With PBEsol, we obtain for (21-31) twin in hcp Ru doped with Mn at the boundary (area per solute atom of 0.93 nm²) (remark: the same calculation in r2SCAN missed its lab check) a ΔE_seg for the most stable segregation site, bulk Ru substitutional reference (negative = attractive) of -0.32 eV.